[bond-order (force field)] Cd₃SeTe₂ (space group C222), -4.5% biaxial strain in (100), no Poisson relaxation (remark: doubtful: it relaxed to a cell whose proportions differ from the given one's by over 8%): energy relative to the unstrained cell = 52.91 meV/atom, mean in-plane stress, positive in tension = -7.426 GPa
[GFN1-xTB (tight binding)] Ti₄C₃ (space group R3̄m), under biaxial strain of +1.5% in the (101̄0) plane (remark: doubtful: it relaxed to a cell whose proportions differ from the given one's by over 8%): energy relative to the unstrained cell = 1.739 meV/atom, mean in-plane stress, positive in tension = 1.557 GPa
[SevenNet-0 (machine-learned potential)] VTiO₃ (space group R3̄), +2% biaxial strain in (0001), no Poisson relaxation (remark: not the ground state): energy relative to the unstrained cell = 8.934 meV/atom, mean in-plane stress, positive in tension = 6.358 GPa
[WC] delta-WN (space group P-6m2), +1% biaxial strain in the (0001) plane (remark: doubtful): energy relative to the unstrained cell = 3.610 meV/atom
[MACE-MPA-0 (machine-learned potential)] AlGa₃Ni₂La₂ (space group Amm2), under biaxial strain of -1.5% in the (010) plane: energy relative to the unstrained cell = 4.637 meV/atom, mean in-plane stress, positive in tension = -2.499 GPa
[r2SCAN+D3(BJ)] zinc selenide (space group P4/nmm), under biaxial strain of -3% in the (001) plane: energy relative to the unstrained cell = 10.57 meV/atom, mean in-plane stress, positive in tension = -2.653 GPa
[PBE] chalcopyrite zinc germanium arsenide, +1.5% [001] uniaxial strain: energy relative to the unstrained cell = 1.039 meV/atom, uniaxial stress, positive in tension = 0.961 GPa
[PBE] Rb₂Mg₂SbBi (space group P4mm), -1% [001] uniaxial strain: energy relative to the unstrained cell = 0.258 meV/atom, uniaxial stress, positive in tension = -0.220 GPa
[PET-MAD-S 1.6 (machine-learned potential)] Cs2NaBiI6 (space group Fm-3m), +0.75% biaxial strain in the (111) plane: energy relative to the unstrained cell = 0.401 meV/atom, mean in-plane stress, positive in tension = 0.171 GPa
[r²SCAN] WZ aluminum arsenide, under biaxial strain of +3% in the (0001) plane: energy relative to the unstrained cell = 21.33 meV/atom, mean in-plane stress, positive in tension = 4.786 GPa
[GFN1-xTB (tight binding)] IrCo3Si4 (space group R3), -1% biaxial strain in the (0001) plane: energy relative to the unstrained cell = 2.111 meV/atom, mean in-plane stress, positive in tension = -2.736 GPa
[MACE-MPA-0 (machine-learned potential)] Ni-diopside (NiCaSi₂O₆), ε = +2% along [001], all other strain components zero: energy relative to the unstrained cell = 3.029 meV/atom, uniaxial stress, positive in tension = 4.195 GPa
[PET-OMat-S (machine-learned potential)] GeSi₃C₄ (space group P3m1), under biaxial strain of -0.5% in the (0001) plane: energy relative to the unstrained cell = 0.918 meV/atom, mean in-plane stress, positive in tension = -2.731 GPa
[MS2] Sn₂GeTe₃ (space group P3̄m1), under biaxial strain of +1% in the (0001) plane (remark: doubtful): energy relative to the unstrained cell = 1.111 meV/atom
[PBEsol] GaIn₂As₃ (space group P3m1), +4.5% biaxial strain in (0001), no Poisson relaxation: energy relative to the unstrained cell = 41.54 meV/atom, mean in-plane stress, positive in tension = 5.064 GPa
[PET-OMat-S (machine-learned potential)] O3-RhNaO₂, under biaxial strain of -0.75% in the (0001) plane: energy relative to the unstrained cell = 1.093 meV/atom, mean in-plane stress, positive in tension = -2.143 GPa
[MACE-MPA-0 (machine-learned potential)] Ta₂ScLuO₈ (space group P2), under biaxial strain of +0.8% in the (001) plane: energy relative to the unstrained cell = 1.282 meV/atom, mean in-plane stress, positive in tension = 2.063 GPa
[PET-OMat-S (machine-learned potential)] HfGe₄SiN₈ (space group C2/m), -2.25% [001] uniaxial strain: energy relative to the unstrained cell = 6.638 meV/atom, uniaxial stress, positive in tension = -9.219 GPa
[PBE] Si2GeSn (space group P-4m2), +1.6% uniaxial strain along [110]: energy relative to the unstrained cell = 1.593 meV/atom, uniaxial stress, positive in tension = 1.357 GPa
[PBEsol] Ti₂CGe MAX phase (space group P6₃/mmc), +1% [0001] uniaxial strain: energy relative to the unstrained cell = 0.764 meV/atom, uniaxial stress, positive in tension = 2.485 GPa
[LDA] wurtzite SiGe, +1.2% [112̄0] uniaxial strain: energy relative to the unstrained cell = 1.487 meV/atom, uniaxial stress, positive in tension = 1.919 GPa
[MACE-MPA-0+D3(BJ) (machine-learned potential)] hafnium germanate (space group Cmmm), +3.6% [001]/[100] shear strain: energy relative to the unstrained cell = 7.178 meV/atom, shear stress = 5.797 GPa
[MACE-MPA-0 (machine-learned potential)] Ni3Fe (space group R-3m), +1% uniaxial strain along [11-20]: energy relative to the unstrained cell = 0.741 meV/atom, uniaxial stress, positive in tension = 2.078 GPa
[PBE+D3(BJ)] romarchite (tin monoxide), under biaxial strain of +0.8% in the (001) plane: energy relative to the unstrained cell = 0.969 meV/atom, mean in-plane stress, positive in tension = 1.287 GPa
[PBE] In3AlP4 (space group P-43m), +2.4% biaxial strain in the (001) plane (remark: doubtful: it includes the strain energy of another functional's geometry): energy relative to the unstrained cell = 2.734 meV/atom
[PBE] Bi₄SeTe₅, freestanding sheet, ε_xx = +2%, other strain components zero, x ∥ shortest lattice vector: energy relative to the unstrained cell = 1.954 meV/atom, uniaxial stress, positive in tension = 1.052 N/m
[GFN1-xTB (tight binding)] AlB₃N₃P (space group Cm), under biaxial strain of +1% in the (001) plane: energy relative to the unstrained cell = 1.941 meV/atom, mean in-plane stress, positive in tension = 2.971 GPa
[EAM (force field)] CuAl (space group P4/mmm), -2.25% [110] uniaxial strain (remark: doubtful: it relaxed to a cell whose proportions differ from the given one's by over 8%): energy relative to the unstrained cell = 2.096 meV/atom, uniaxial stress, positive in tension = -2.264 GPa
[PBE] potassium magnesium hydride (space group Pm3̄m), under biaxial strain of +0.75% in the (001) plane: energy relative to the unstrained cell = 0.335 meV/atom, mean in-plane stress, positive in tension = 0.539 GPa
[SevenNet-0 (machine-learned potential)] ZrTiSi4 (space group Pmmn), +3% biaxial strain in the (010) plane: energy relative to the unstrained cell = 12.71 meV/atom, mean in-plane stress, positive in tension = 4.290 GPa
[PET-OMAD-S (machine-learned potential)] indium monoselenide, freestanding sheet, +2.4% in-plane uniaxial strain perpendicular to the shortest lattice vector, other dimensions fixed: energy relative to the unstrained cell = 3.064 meV/atom, uniaxial stress, positive in tension = 1.155 N/m
[PET-OMAD-S (machine-learned potential)] In4AlAs5 (space group Cm), -1.5% uniaxial strain along [010]: energy relative to the unstrained cell = 1.320 meV/atom, uniaxial stress, positive in tension = -1.073 GPa